DFT results

r²SCAN gives PbCd₅S₆ (space group R3) a volume of 26.7 Å³ per atom.
SevenNet-0 (machine-learned potential) gives ZnReO₃ (space group R3̄) (remark: doubtful: it relaxed to a cell whose proportions differ from the given one's by over 8%; without LO-TO splitting) a top optical phonon of 635 cm⁻¹.
LDA predicts that InGaPBi (space group Cc) has a volume of 27.1 Å³ per atom.
r²SCAN gives Ba4P2O (space group Cmce) (+1% biaxial strain in the (001) plane) a volume of 32.2 Å³ per atom.
PET-OMat-S (machine-learned potential) predicts that Ti₄In₂CO (space group P3̄m1) has a volume of 15.0 Å³ per atom.
HSE06 gives HfZn₃ (space group P4/mmm) an elastic constant C33 of 113.2 GPa, an elastic constant C44 of 77.32 GPa, a Poisson's ratio (Hill average) of 0.278, a longitudinal speed of sound in a polycrystal of 4.032 km/s, a transverse speed of sound in a polycrystal of 2.236 km/s and an elastic Debye temperature of 291.4 K.
HSE06 predicts that CsCl-type TiCu (remark: doubtful: a missing or small moment may come from starting with too little spin, or none; without LO-TO splitting) has a top optical phonon of 174 cm⁻¹.
HISS predicts that Sn5SSe2Te2 (space group R3m) has a volume of 29.3 Å³ per atom.